Simulation summary

| Compound | Space group | Method | Result |
|---|---|---|---|
| Cs6Rb2Au2O | C2/m, monoclinic | r2SCAN meta-GGA | Cs 5p electron count per atom (filled states) 6.0; centre of gravity of the occupied Cs 5p states with respect to the Fermi energy -10.65 eV; Rb 4p electron count per atom (filled states) 6.0; centre of gravity of the occupied Rb 4p states with respect to the Fermi energy -13.86 eV; Au 5d electron count per atom (filled states) 9.9; centre of gravity of the occupied Au 5d states with respect to the Fermi energy -4.19 eV |
| CaCu2F8 | I422, tetragonal | r2SCAN meta-GGA | Cu 3d electron count per atom (filled states) 8.8; normalized first moment of the occupied Cu 3d projected density of states about the VBM -2.08 eV; F 2p electron count per atom (filled states) 5.6; normalized first moment of the occupied F 2p projected density of states about the VBM -2.09 eV |
| Pb(H2SO4)(HSO4)2 | P-1, triclinic | r2SCAN+rVV10 | S 3p electron count per atom (filled states) 1.3; normalized first moment of the occupied S 3p projected density of states about the VBM -6.36 eV; O 2p electron count per atom (filled states) 4.9; normalized first moment of the occupied O 2p projected density of states about the VBM -3.08 eV |
| LaRuAsF | P4/nmm, tetragonal | r2SCAN meta-GGA | La 5d electron count per atom (filled states) 1.5; centre of gravity of the occupied La 5d states with respect to the Fermi energy -3.82 eV; La 4f electron count per atom (filled states) 0.2; centre of gravity of the occupied La 4f states with respect to the Fermi energy -2.67 eV; Ru 4d electron count per atom (filled states) 7.4; centre of gravity of the occupied Ru 4d states with respect to the Fermi energy -2.65 eV |
| ordered Ta0.2Nb0.8Ir | P4/mmm, tetragonal | r2SCAN meta-GGA | Ta 5d electron count per atom (filled states) 3.9; centre of gravity of the occupied Ta 5d states with respect to the Fermi energy -3.05 eV; Nb 4d electron count per atom (filled states) 4.2; centre of gravity of the occupied Nb 4d states with respect to the Fermi energy -2.71 eV; Ir 5d electron count per atom (filled states) 7.9; centre of gravity of the occupied Ir 5d states with respect to the Fermi energy -3.26 eV |
| C18H12CuN2O2 | P2_1/c, monoclinic | r2SCAN+rVV10 | N 2p electron count per atom (filled states) 3.5; normalized first moment of the occupied N 2p projected density of states about the VBM -5.63 eV; H 1s electron count per atom (filled states) 0.7; normalized first moment of the occupied H 1s projected density of states about the VBM -6.47 eV; Cu 3d electron count per atom (filled states) 9.3; normalized first moment of the occupied Cu 3d projected density of states about the VBM -2.69 eV |
| Na2CuIrF7 | Imma, orthorhombic | r2SCAN meta-GGA | Cu 3d electron count per atom (filled states) 9.1; normalized first moment of the occupied Cu 3d projected density of states about the VBM -2.68 eV; Ir 5d electron count per atom (filled states) 6.9; normalized first moment of the occupied Ir 5d projected density of states about the VBM -1.96 eV; F 2p electron count per atom (filled states) 5.7; normalized first moment of the occupied F 2p projected density of states about the VBM -5.27 eV |
| ZrPd3In2 | P4/mmm | r2SCAN meta-GGA | Zr 4d electron count per atom (filled states) 2.8; centre of gravity of the occupied Zr 4d states with respect to the Fermi energy -2.89 eV; Pd 4d electron count per atom (filled states) 9.3; centre of gravity of the occupied Pd 4d states with respect to the Fermi energy -3.49 eV; In 5s electron count per atom (filled states) 1.1; centre of gravity of the occupied In 5s states with respect to the Fermi energy -6.28 eV |
| CoIr2Ga3 | P4/mmm, tetragonal | r2SCAN meta-GGA | Ga 4p electron count per atom (filled states) 2.2; centre of gravity of the occupied Ga 4p states with respect to the Fermi energy -5.11 eV |
| ordered YIn0.25Ga0.75 | Pmm2, orthorhombic | r2SCAN meta-GGA | Y 4d electron count per atom (filled states) 1.9; centre of gravity of the occupied Y 4d states with respect to the Fermi energy -1.53 eV; In 5s electron count per atom (filled states) 1.1; centre of gravity of the occupied In 5s states with respect to the Fermi energy -5.73 eV; In 5p electron count per atom (filled states) 2.4; centre of gravity of the occupied In 5p states with respect to the Fermi energy -1.89 eV |
| BaUNpS6 | P-31c | r2SCAN+rVV10 | Np 5f electron count per atom (filled states) 3.9; normalized first moment of the occupied Np 5f projected density of states about the VBM -0.56 eV; S 3p electron count per atom (filled states) 4.5; normalized first moment of the occupied S 3p projected density of states about the VBM -1.82 eV |
| CsK2TaTe4 | I-42m, tetragonal | r2SCAN+rVV10 | Cs 5p electron count per atom (filled states) 6.0; normalized first moment of the occupied Cs 5p projected density of states about the VBM -8.30 eV; K 3p electron count per atom (filled states) 6.0; normalized first moment of the occupied K 3p projected density of states about the VBM -13.90 eV; Ta 5d electron count per atom (filled states) 3.7; normalized first moment of the occupied Ta 5d projected density of states about the VBM -1.91 eV |